{"formula": "clean (0001) surface of AlN with aluminum adatoms in a 2×2 pattern", "case": "reaction Al(CH3)3(g) → Al(CH3)2* + CH3* (dissociative adsorption; Al(CH3)2 goes to the Al rest atom and CH3 to the Al adatom) at an adatom and the nearest rest atom (bare Al and bare Al), calculated in a cell of 1.00 square nanometers", "xc": "r2SCAN+rVV10", "Al-Al distance in the product between the atoms that were meant to bond [Å]": 2.99}